Calculated properties

Formula, Case, Functional, Remark, Result
β-Si₃N₄(0001) with NH₂ and NH coverages of 6.0 and 6.0 nm⁻², "band of the N-H stretch of weakly hydrogen-bonded NH bonded to two Si (one mode per cell) at the reacting site before the step N-MoF5* + N2H4 → N-MoF4(NHNH2)* + HF (earlier: MoF6 binds at N-H and loses F as HF; one surface proton had also moved), cell area 1.5 nm²", r2SCAN+rVV10, -, bond length averaged over the stretching bonds 1.023 Å; longitudinal interatomic force constant (Cartesian IFC) of the bond 37.3 eV/Å²; H···N hydrogen bond distance 2.21 Å
Si₀.₅Ge₀.₅(100)-(2×1) at 1 ML H coverage (one H on each dimer atom), "band of the symmetric Hf-N stretch of N bonded to two C and Hf (mixed with the rock of CH3 bonded to N; one mode per cell) at the reacting site after the step Si-H* + Hf(NMe2)4 → Si-Hf(NMe2)3* + HNMe2, cell area 1.2 nm²", DFT-PBEsol, one random arrangement of the alloy; the product may have lower forms, bond length averaged over the stretching bonds 2.008 Å
hydroxylated (101) face of α-cristobalite SiO₂ with 4.9 OH nm⁻² present as single silanols, "band of the Si-O stretch of O bonded to Hf and Si (mixed with the Hf-O stretch of O bonded to Hf and Si; one mode per cell) at the reacting site after the step O-H* + HfBr4 → O-HfBr3* + HBr, cell area 1.6 nm²", rev-vdW-DF2, the product may have lower forms, bond length averaged over the stretching bonds 1.632 Å
bare Ru(0001) surface, "band of the symmetric N-C stretch of CH3 bonded to N (mixed with the rock of CH3 bonded to N; one mode per cell) at the reacting site before the step NMe2* + H* → HNMe2 (earlier: HNMe2 dissociates at a bond to H), cell area 1.0 nm²", r2SCAN+rVV10, -, bond length averaged over the stretching bonds 1.463 Å; longitudinal interatomic force constant (Cartesian IFC) of the bond 18.4 eV/Å²; relative contribution of the named vibration to the band 57 %